Simulation summary

CoIr6Al (P4/mmm)
functional: DFT (r2SCAN)
cell volume per atom: 13.8 Å^3/atom

Co3Al5O12 (R3)
functional: hybrid DFT (HSE06)
calculated bandgap energy: 4.17 eV

MgNi2O3 (P4/mmm)
functional: hybrid DFT (HSE06)
formation energy per atom: -1.94 eV/atom

AuVO3 (Cmcm)
functional: hybrid DFT (HSE06)
calculated bandgap energy: 1.85 eV

YAgPoO (P4/nmm)
functional: DFT (r2SCAN)
crystallographic density Dx: 8.16 g/cm³
formation energy with respect to competing phases: 64 meV atom⁻¹
E_coh: 4.91 eV/atom

RhBO3 (Pnma)
functional: DFT (r2SCAN)
net magnetic moment μ: 0.00 μ_B/atom

In3AlO6 (R3)
functional: DFT (r2SCAN)
formation energy per atom: -2.16 eV/atom

CdF2 (P42/mnm), (110)-oriented surface
functional: band alignment in G0W0 (on r2SCAN's bands)
E_vac − E_VBM at the G0W0 level: 10.92 eV
electron affinity χ of the lowest-energy surface from G_0W_0: 4.40 eV
expt.: CdF2 (Fm-3m): ionisation energy = 11.7 eV (photoemission threshold, Ar-sputtered and annealed surface, UPS); CdF2 (fluorite, Fm-3m): electron affinity = 4 eV (single crystal, photoemission yield)

Mn6TiO8 (Fm-3m), (210)-oriented surface
functional: DFT (r2SCAN)
specific surface energy: 1.06 J m⁻²

GeSi3 (P-3m1)
functional: r2SCAN+rVV10
formation energy per atom: 0.01 eV/atom

PbO (Pmc21)
functional: r2SCAN+rVV10
net magnetic moment μ: 0.00 μ_B/atom

Zr2B2Cl (P63/mmc)
functional: DFT (r2SCAN)
K0: 127 GPa

Co7Ir3 (Amm2)
functional: DFT (r2SCAN)
formation energy per atom: 0.05 eV/atom

GeTaMoO6 (P42nm)
functional: r2SCAN+U+rVV10
net magnetic moment μ: 0.00 μ_B/atom

La2AuSi2 (C2/m)
functional: DFT (r2SCAN)
largest atomic magnetic moment: 0.06 μ_B
magnetization: 0.00 T
magnitude of the spin polarisation P at the Fermi energy: 0.00 %

La5Sn3 (P63/mcm), elements: metals
functional: DFT (r2SCAN)
remark: another defect is cheaper
formation energy of the most stable exchange antisite pair: 3.17 eV

Tb4As2Se3 (Cm)
functional: r2SCANh
remark: 4f levels left out
calculated smallest valence-to-conduction band separation at the same k-point: 1.28 eV
calculated Eg (with SOC): 0.73 eV

Cs4Fe5Ge4Si3O24 (P-1), element: Fe
functional: DFT (r2SCAN)
range of ⁵⁷Fe Mössbauer isomer shifts across sites: 0.40 mm/s
⁵⁷Fe quadrupole splitting: 0.82 mm/s

PbCdI4 (I41/a)
functional: r2SCAN+rVV10
K0: 28 GPa

Ga2Sb4O9 (P-421c)
functional: G0W0 with spin-orbit coupling
calculated bandgap energy: 2.84 eV

cinnabar HgTe (P3121)
functional: r2SCAN+rVV10
formation energy per atom: -0.15 eV/atom
expt.: HgTe (F-43m): formation enthalpy = -33.9 kJ/mol, or -0.176 eV/atom (298 K)

ThAl2 (I41/amd)
functional: DFT (r2SCAN)
transport spin polarization (negative if minority spins dominate): 0.00 %
smallest principal plasma frequency: 1.48 eV
maximum directional plasma frequency ωp,max: 1.63 eV
resistivity scaling figure of merit ρ0 × λ: 102.6 10⁻¹⁶ Ω m²
(ρλ)_min (best transport axis): 98.2 10⁻¹⁶ Ω m²
resistivity × electron MFP, worst axis: 112.5 10⁻¹⁶ Ω m²

LiUN2 (I41/amd), neutral nitrogen vacancy defect
functional: DFT (r2SCAN)
vacancy-induced change in total magnetic moment: 1 μ_B

BaHf3Sb4 (Fmmm)
functional: r2SCAN+rVV10
cell volume per atom: 27.0 Å^3/atom

Ca2CuO3 (Immm), (001)-oriented surface
functional: DFT (r2SCAN)
remark: on (001), nearest to O
NH3 dissociation barrier relative to the adsorbed molecule at the r2SCAN level: 0.48 eV
r²SCAN transition state energy for dissociative chemisorption of NH3: -0.11 eV

K8Na7MoC16 (Pm)
functional: hybrid DFT (HSE06)
calculated bandgap energy: 1.17 eV

La2YIr (Pnma)
functional: DFT (r2SCAN)
cell volume per atom: 30.4 Å^3/atom

NbS3-I
functional: hybrid DFT (HSE06)
calculated smallest valence-to-conduction band separation at the same k-point: 1.43 eV
expt.: NbS3 (type II, P21/m): band gap = 0.38 eV (Peierls (CDW) gap 2Δ, below the Peierls transition, resistivity)

ZrGa2 (I41/amd)
functional: DFT (r2SCAN)
net magnetic moment μ: 0.00 μ_B/atom

Y17Zr2N21 (C2/m)
functional: DFT (r2SCAN)
modulus of rigidity (G): 125 GPa
modulus of elasticity: 302 GPa

BaRu2B2 (I4/mmm)
functional: DFT (r2SCAN)
K0: 97 GPa

KLa3Te4 (R-3m)
functional: DFT (r2SCAN)
cell volume per atom: 36.6 Å^3/atom